Calculated properties

Within PBE, O5TaV in No. 25 (+1.5% shear strain between [010] and [001]) is found to have a hole mass (harmonic mean over directions) of 2.794 m_e, an energy relative to the unstrained cell of 0.508 meV/atom and a shear stress of 0.814 GPa.
Within LDA, AsGaInP in No. 25 (+1.5% biaxial strain in the (001) plane) (remark: without LO-TO splitting) is found to have a highest zone-center phonon frequency of 321 cm⁻¹.
Cu4ClI3 in Cm was studied in GLLB-SC, where its mean electron effective mass equals 0.24 electron masses.
PZT 50/50 (Pb2ZrTiO6) in No. 44 was studied in PBEsol, where its volume equals 13.3 Å³ per atom.